Calculated properties

With PBEsol, we obtain for Y$_{2}$Al$_{3}$Si$_{2}$ (C2/m) ((100) biaxial strain, ε = -1.2%) a density of states within about 0.2 eV of the Fermi energy of 0.296 states/eV per atom, a strain-induced change in total energy of 3.832 meV per atom and a mean biaxial stress (tension positive) of -2.724 GPa.
With PBEsol+DMFT, we obtain for VW2S6 (Cm) a max. long-lived d moment (PM state) of 0.308 μ_B, a maximum short-time (τ = 0) d-shell moment of 1.798 μ_B and a QP mass enhancement of 1.214.